formula  system  functional  remark  result
AlCpI adsorbed on Al-terminated NiAl(100)  -  rev-vdW-DF2  an adsorbate's ring lies on the surface, and has nearly left its metal; some starts fell apart, so it may be short-lived  shortest Al_ads–Al_surf distance 2.55 Å; d(C_ads–Al_surf), shortest 2.03 Å; d(I_ads–Al_surf), shortest 2.81 Å; intramolecular Al–C bond length of the adsorbed species 1.98 Å; max. C-C bond length (adsorbate) 1.57 Å; intramolecular Al–I bond length of the adsorbed species 2.74 Å
AlH(CH3) on Al-terminated RuAl(100) with 2.5 acac nm⁻² preadsorbed  1.61 nm² cell, acac: acetylacetonate  rev-vdW-DF2  -  shortest Al_ads–Al_surf distance 2.78 Å; d(Al_ads–Ru_surf), shortest 3.04 Å; d(H_ads–Al_surf), shortest 1.69 Å; intramolecular Al–C bond length of the adsorbed species 1.98 Å; intramolecular C–H bond length of the adsorbed species 1.10 Å; intramolecular Al–H bond length of the adsorbed species 2.01 Å
AlF2 on the Al-terminated (10-11) surface of Ni2Al3  -  rev-vdW-DF2  -  shortest Al_ads–Al_surf distance 2.61 Å; d(F_ads–Al_surf), shortest 1.86 Å; maximum Al–F bond distance in the adsorbate 1.87 Å
AlCl3 coadsorbed with a pre-existing acetylacetonate adlayer (2.5 acac per nm²) on an Al/Sc-terminated Al3Sc(111) slab  2.03 nm² cell, acac: acetylacetonate  rev-vdW-DF2  the layer rearranges into a higher form than its reference, and a lower one may exist  shortest Al_ads–Al_surf distance 2.66 Å; d(Al_ads–Sc_surf), shortest 3.11 Å; d(Cl_ads–Sc_surf), shortest 2.64 Å; maximum Al–Cl bond distance in the adsorbate 2.25 Å